At the harmonic transition-state theory on r²SCAN+rVV10//rev-vdW-DF2 level, the reaction Hf(CH3)* + H* → Hf* + CH4* on Si-terminated HfSi(210) (axes b < c < a) (remark: the same calculation in rev-vdW-DF2 missed its lab check on barriers; the saddle is only one stage's, and another may be higher; DFT didn't follow the whole path) shows a log10 of the reverse reaction rate per site in s⁻¹ at unit coverages and 300 °C of 11.7.
According to harmonic transition-state theory on optB88-vdW//rev-vdW-DF2, the step Rh(1,5-COD)(Cp)* + O* ⟶ Rh(cyclo[CH2CH2CHCHCH2CHCHCH])(Cp)* + OH* on the (100) surface of Rh (cod: 1,5-cyclooctadiene) (remark: the same calculation in rev-vdW-DF2 missed its lab check on barriers; an adsorbate's ring lies on the surface, and has nearly left its metal; a lower path, on which other bonds change too, may exist) has a log10 of the reverse reaction rate per site in s⁻¹ at unit coverages and 300 °C of -13.4.
According to harmonic transition-state theory on RPBE//rev-vdW-DF2, the reaction SiClN(C(CH3)(NCH3))(CH3)* → Me-amd* + SiCl* on Sc/Si-terminated ScSi(010) (axes c < a < b) (Me-amd: N,N'-dimethylacetamidinate) (remark: a bond is so stretched that an adsorbate may be little more than its pieces; the barrier may be far too high, as the path may not begin at the reactant's lowest pose) has a log10 of the reverse reaction rate per site in s⁻¹ at unit coverages and 300 °C of -2.8.
According to harmonic transition-state theory on rev-vdW-DF2, SiH3Cl(ad) → SiH3(ad) + Cl(ad) on RuSi(110) (CsCl prototype, Ru/Si-terminated) with TMM precoverage 2.1 nm⁻² (0.97 nm² cell, tmm: trimethylenemethane) (remark: this method missed its lab check on clean surfaces' barriers; the barrier may be too high, as the path starts above the reactants' lowest state; the path may rise further; only an estimate, as no saddle converged) has a log10 of the reverse reaction rate per site in s⁻¹ at unit coverages and 300 °C of 6.5 and a log10(reaction probability per collision from the gas) at 300 °C, site blocking by the layer ignored of 0.0.